First-principles data

Task: estimate the optB88-vdW result for tetragonal Zr$_{2}$Cu$_{2}$Ag$_{2}$InAl (space group P$\bar{4}$m2) (in the Zr$_{2}$Pd$_{2}$Ag$_{2}$InAl lattice).
Answer: average DOS within approximately ±0.2 eV of the Fermi level 0.379 states/eV per atom